DFT results

crystal; case; method; remark; shortest H-Ti distance from the solute [Å]; shortest H-Si distance from the solute [Å]; shortest H-N distance from the solute [Å]; q_Bader of the H solute [e]; V_Voronoi of the H solute [Å3]
H_i at the C54-TiSi2(001)/TiN(111) CSL interface (Ti-terminated TiN); most stable site, one solute atom per 1.38 nm², matched at 7:19 surface cells, rotated by 4.2°, TiN strained by -3.1% and -3.6%, with a the shortest axis and c the longest; r2SCAN; "an idealized interface, with no sites tried inside the TiN; may not be fully relaxed; the host has moments that may be an artifact; the interface was relaxed in a higher electronic state"; 1.87; 2.45; 2.58; -0.70; 9.1